Computed values

At the DFT (PBEsol) level, LaCdSi (space group P63/mmc) shows a density of states within about 0.2 eV of the Fermi energy of 0.834 states/eV per atom, a modulus of rigidity (Hill average) of 46.43 GPa, an E_Hill of 115.2 GPa, an elastic stiffness constant C11 of 160.2 GPa, an elastic stiffness constant C12 of 50.86 GPa and an elastic stiffness constant C13 of 49.87 GPa. At the DFT (LDA) level, C1 Ge1 Si2 (space group Pmm2, no. 25) (ε_[010] = -2.25%, uniaxial) shows a density of states within about 0.2 eV of the Fermi energy of 0.119 states/eV per atom. At the r²SCAN+SOC level, Pt1 S1 Te3 V1 (space group P3m1, no. 156) shows a density of states within about 0.2 eV of the Fermi energy of 0.499 states/eV per atom, a largest atomic spin magnetic moment of 2.016 Bohr magnetons and a largest orbital moment magnitude on any atom of 0.043 Bohr magnetons. At the hybrid DFT (HSE06) level, As1 C2 Hf4 Sn1 (space group P-6m2, no. 187) shows a density of states within about 0.2 eV of the Fermi energy of 0.209 states/eV per atom. According to TASK, Cu5 W1 (space group R32, no. 155) (in the unit cell of WPt5) (remark: doubtful: the cells may be in different spin or electronic states, so their differences needn't come from the stated change) has a density of states within about 0.2 eV of the Fermi energy of 0.559 states/eV per atom. According to optPBE-vdW, Mo1 Pt2 Ru4 Ta1 (space group I4/mmm, no. 139) has a density of states within about 0.2 eV of the Fermi energy of 0.638 states/eV per atom, a modulus of rigidity (Hill average) of 168.9 GPa, an E_Hill of 422.1 GPa, an elastic stiffness constant C11 of 516.5 GPa, an elastic stiffness constant C12 of 115.8 GPa and an elastic stiffness constant C13 of 210.3 GPa. According to vdW-DF, hexagonal Sb2Te (space group P-3m1, no. 164) has a density of states within about 0.2 eV of the Fermi energy of 0.074 states/eV per atom. At the DFT (r2SCAN) level, Cu3 P1 Y1 (space group I4mm, no. 107) (in the unit cell of YRh3P) shows a density of states within about 0.2 eV of the Fermi energy of 0.350 states/eV per atom.